According to rSCAN, ZrTiVN3 [P3m1] (remark: doubtful: the cell's symmetry or starting geometry may have kept it from a lower structure) has an electronic DOS in a window of about ±0.4 eV centered on the Fermi energy of 0.553 states/eV per atom. According to r2SCAN, Ti at the Pt position (TiPt) in NiAs-type PtSn [P6_3/mmc] (substituted fraction x = 1/16) (remark: doubtful) has a substitutional energy of 1.2 eV. According to SCAN+rVV10, Au2InBSe4 [I-4] has a volume of 22 Å3/atom. At the HSE06 level, Zn at the Au position (ZnAu) in LaYAuSi3 [Fmmm] (substituted fraction x = 1/4) shows a substitutional energy of 1.0 eV. At the WC level, the (100) surface of CuIn5 [I4/mcm] (3.5 Å film) shows a work function of 3.9 eV. At the r2SCAN+rVV10 level, the (110) surface of MgRuNiGa [F-43m] (4.2 Å film) shows an electronic DOS in a window of about ±0.2 eV centered on the Fermi energy of 1.161 states/eV per atom. According to SevenNet-l3i5 (machine-learned potential), Hf2ZrRu9C3 [P-3m1] has a S-wave velocity of the polycrystalline material of 2.611 km s⁻¹ and a Θ_D (elastic) of 365.9 K. At the SevenNet-l3i5+D3(BJ) (machine-learned potential) level, Ga at the C position (GaC) in ZnCN2 [C2] (substituted fraction x = 1/8) shows a substitutional energy of 3.3 eV. At the HSE06 level, Hf6ZrTiN2 [Fm-3m] shows an electronic DOS in a window of about ±0.4 eV centered on the Fermi energy of 0.729 states/eV per atom, a Voigt–Reuss–Hill shear modulus of 87.17 GPa, an isotropic Young's modulus in the Voigt–Reuss–Hill (VRH) scheme of 219.2 GPa, a highest phonon frequency at q = 0 for the cell used in the calculation of 533.6 cm⁻¹, a ΔE_mix vs. Pm-3m Hf3ZrN and Pm-3m Hf3TiN of 10.49 meV per atom and a Poisson's ratio (Voigt–Reuss–Hill average) of 0.257. According to r2SCAN, Fe at the vanadium position (Fe_V) in SrV2O5 [Pmmn] (substituted fraction x = 1/8) (remark: doubtful: the moment doesn't fit the electron count, so bands are partly filled on this k-mesh) has a total magnetic moment per cell of 3.626 μ_B and a max. atomic spin moment m_s of 3.680 μ_B. At the r2SCAN level, a thin film exposing the (10-10) face of La3IrNi2Zn3 (~12 Å thick, indexed on the ordered crystal's axes) shows a work function of 2.6 eV. At the r2SCAN+rVV10 level, a two-dimensional (2D) nanosheet of Tl2HfSe3 [P2_1/m] (2-layer-thick film) shows a theoretical min. direct gap of 0.921 eV. At the vdW-DF2 level, Ga12TeSe5S4 [P2/m] shows a theoretical band gap of 0.0 eV. At the PET-OMAD-S (machine-learned potential) level, SrPtAuSn2(100) surface [P4/nmm] (9.4-Å-thick slab) shows a surface energy of 0.7 J/m2. According to r2SCAN+rVV10, a neutral O vacancy (VO) (1-fold site) in SrFeCr2O8 [P-3m1] (supercell size: 36 atoms) (remark: doubtful: the run may have ended in a false, metastable or unconverged electronic or spin state) has an electronic DOS in a window of about ±0.4 eV centered on the Fermi energy of 0.278 states/eV per atom, a spin polarisation near the Fermi level of -41.49 % and a total magnetic moment per cell of 15.03 μ_B. According to LAK, a neutral native H interstitial (H_i) in Cs2PdH4 [P4_2/mnm] (28-atom simulation cell, with respect to the elemental phases) (remark: doubtful: it includes the strain energy of another functional's geometry) has a defect formation enthalpy ΔH_f of 0.9 eV. According to r2SCAN+rVV10, FePt2Ni2(11-20) surface [R3m] (5.3-Å-thick slab) (remark: doubtful: it includes the strain energy of another functional's geometry) has a surface energy of 2.5 J/m2. At the SevenNet-l3i5 (machine-learned potential) level, BaIr2PdGa4(11-20) surface [R-3m] (8.5-Å-thick slab) shows a surface energy of 0.8 J/m2. According to HSE06, LaNiCuGa [R3m] (remark: doubtful: it includes the strain energy of another functional's geometry) has a ΔE_f of -0.4 eV/atom. According to LDA, the (10-10) surface of Sr2MgS3 [P-3m1] (7.0 Å film) (remark: doubtful: it includes the strain energy of another functional's geometry) has a surface energy of 1.0 J/m2. According to optB88-vdW, neutral Pt on the Ge site (PtGe) (site 3 of 3) in Pd4PtNiGe3 [P1] (supercell size: 27 atoms) has an electronic DOS in a window of about ±0.4 eV centered on the Fermi energy of 0.466 states/eV per atom. According to PBEsol+SOC, La3MnGaS7 [P6_3] (remark: not the ground state) has a max. atomic spin moment m_s of 4.191 μ_B and a largest magnitude of the atomic orbital moment μ_L of 0.006 μ_B. According to HSE06, Ti substituting for Si in Co3Si [P63/mmc] (1 in 6) has a substitutional energy of 0.4 eV. According to HSE06, MgBeZn2Te4(11-20) surface [P3m1] (6.4-Å-thick slab) has an ionization energy of 6.0 eV. According to r2SCAN, Ga at the Pt position (GaPt) in Rb3PtH5 [P4/mbm] (substituted fraction x = 1/4) has a total magnetic moment per cell of 1 μ_B and a max. atomic spin moment m_s of 0.036 μ_B. At the PBEsol level, Zn at the Ga position (ZnGa) in ordered Ga0.5Al0.5As [P-3m1] (substituted fraction x = 1/9) (remark: doubtful) shows an electronic DOS in a window of about ±0.4 eV centered on the Fermi energy of 0.385 states/eV per atom. According to r2SCAN, a neutral Zr vacancy in ZrPd6Zn [P4/mmm] (32-atom cell) has an average outward displacement of the defect's nearest neighbors of -0.017 Å and a maximum change in position of a host atom of 0.057 Å. According to SCAN, InAlS3 [R3c] (remark: doubtful: it includes the strain energy of another functional's geometry) has a ΔE_f of -1.0 eV/atom. At the r2SCAN level, a neutral Al vacancy (VAl) (6-fold site) in Ti6Al7 [R-3m] (52-atom host supercell, Ti-rich regime) shows a defect formation enthalpy ΔH_f of 1.1 eV. At the r2SCAN level, BaSr4Ca8 [C2/m] shows a bulk modulus B of 14 GPa. According to r2SCAN, RhAl8(100) surface [I4/mmm] (16.8-Å-thick slab) has a work function of 4.0 eV. According to N12-SX, the (100) surface of Rb2HgGeSe4 [I-4] (7.7 Å film) has a theoretical min. direct gap of 2.350 eV.